PtNi3GeSi3 (space group Pm), (001) biaxial strain, ε = +1.5% by r2SCAN -> density of states within about 0.2 eV of the Fermi level 0.251 states/eV per atom
Heusler FeCo2Ge (space group Fm-3m) by PBE (remark: doubtful) -> density of states within about 0.2 eV of the Fermi level 0.771 states/eV per atom, spin polarisation near the Fermi level -51.76 %